* layer of atomically adsorbed chlorine on the Si termination of ZrSi₂(021) (axis convention c < a < b), slab cell with a surface area of 0.92 nm²: harmonic free energies on rev-vdW-DF2 (remark: not checked against measurements; rough, and ignores reactions; a lower bound, as no denser layer was counted) equilibrium adsorbate coverage at 200 °C, p(Cl₂) = 10 Pa 10.9 per nm², equilibrium adsorbate coverage at 300 °C, p(Cl₂) = 10 Pa 10.9 per nm², equilibrium adsorbate coverage at 400 °C, p(Cl₂) = 10 Pa 10.9 per nm²